First-principles data

According to DFT (r2SCAN), neutral O in an interstitial position in HfN in No. 194 (supercell of 36 atoms) (remark: doubtful: the average over energy may be far from the value at the Fermi level itself, and can even change the other way) has a N(E) within ~0.4 eV of EF of 0.220 states/eV per atom.